Calculated properties

crystal  case  theory  remark  ¹¹⁵In NMR quadrupolar coupling parameter C_Q [MHz]  electric field gradient asymmetry parameter
low-density amorphous InGaZnO4 (5.24 g/cm³)  In atom (bonded to 5 O; 2.64 Å from the defect) at interstitial H (charge +1; as a hydroxyl; nearest metals Zn at 2.6 Å, In at 2.6 Å, In at 2.7 Å, Zn at 2.9 Å and Zn at 3.1 Å)  r2SCAN  such values missed their lab check, which had only other elements; a learned potential made the glass  -144  0.54